HSE06 with spin–orbit coupling predicts that In0.125Al0.375Ga0.5N/GaN on GaN(10−10) (remark: this method failed a lab check: barrier for holes) has a VBO (first layer − the second layer) of -0.163 eV.
HSE06 with spin–orbit coupling gives the InxGa1−xN (x = 0.1875)–InxAl1−xN (x = 0.3125) heterointerface grown on ZnO(0001) (remark: this method failed a lab check: barrier for holes) a VBO (first layer − the second layer) of 0.329 eV.
HSE06 with spin–orbit coupling predicts that the In0.125Al0.3125Ga0.5625N–InxAl1−xN (x = 0.375) heterointerface grown on ZnO(0001) (remark: this method failed a lab check: barrier for holes) has a VBO (first layer − the second layer) of 0.095 eV.
HSE06 with spin–orbit coupling gives the InxAl1−xN (x = 0.0625)–In0.25Al0.5625Ga0.1875N heterointerface grown on GaN(0001) (remark: this method failed a lab check: barrier for holes) a VBO (first layer − the second layer) of -0.329 eV.